{"formula": "hexagonal LiBrO4·3H2O", "sg": "P63mc, No. 186", "case": "free holes", "xc": "HSE06 + spin-orbit coupling", "Seebeck coefficient α for a doping density of 1e+18/cm³ at 600 K [uV/K]": 804, "Seebeck coefficient α for a doping density of 1e+19/cm³ at 600 K [uV/K]": 606, "Seebeck coefficient α for a doping density of 1e+20/cm³ at 600 K [uV/K]": 408, "Seebeck coefficient α for a doping density of 1e+21/cm³ at 600 K [uV/K]": 215}